At the r2SCAN+rVV10 level, BaSrTi2O6 (P63/mmc) shows a calculated density of 5.33 g/cc, an energy above the convex hull of competing phases of 88 meV per atom and an E_coh of 6.53 eV/atom. At the r2SCAN+rVV10 level, BaBe₂Sb₂ (P3̄m1) shows a cell volume per atom of 25.2 Å3/atom. At the r²SCAN level, Na₂PdTeSe (Cmc2₁) shows a high-frequency dielectric constant ε_∞ of 8.27, a lowest optical phonon frequency at Γ of 24 cm-1 and a highest Γ-point phonon frequency including LO–TO splitting of 222 cm-1. At the r2SCAN, from the optical spectrum level, Mg₄Pt₃Sb₄ (P4̄3m) shows a free-carrier plasma frequency ω_p of 3.32 eV. According to r2SCAN, from the optical spectrum, NbSbSeS (P3m1) (wavelength: 633, thickness: 10) has a free-carrier plasma frequency ω_p of 5.10 eV. According to r2SCAN+rVV10, Cs₂GeTe₂S (C2/m) has a net spin moment of 0.00 μ_B/atom. At the r²SCAN level, LiSr₂AlSi₂ (Pmc2₁) shows a net spin moment of 0.00 μ_B/atom. At the rev-vdW-DF2 level, Te₂Se (C2) shows a net spin moment of 0.00 μ_B/atom. At the r2SCAN with independent particles and HSE06's gap, where absorption reaches 1 per μm level, Ba(SCN)₂ (C2/c) (gap: HSE06, wavelength: 589, thickness: 500) (remark: by direct transitions alone, 0.30 eV above the indirect gap) shows an optical absorption edge taken at α = 1 μm⁻¹ of 4.82 eV. At the an independent-particle absorption spectrum (r2SCAN, shifted to HSE06's gap) level, NaTaO₃ (R3̄) (gap: HSE06, wavelength: 589, thickness: 500) shows a theoretical offset of the absorption edge above E_g of 0.05 eV, a refractive index at a wavelength of 589 nm of 1.92 and a Δn(589 nm) of 0.147. At the r2SCAN with independent particles and HSE06's gap, where absorption reaches 1 per μm level, CsNb₂HO₅ (Pna2₁) (gap: HSE06, wavelength: 589, thickness: 500) shows an optical absorption edge taken at α = 1 μm⁻¹ of 3.77 eV. At the r2SCAN, for one domain at 0 K level, Ca4Ga3Al3O13 (P-43n) shows a magnitude of the longitudinal piezoelectric coefficient d_33 along c of 0.0 pC/N.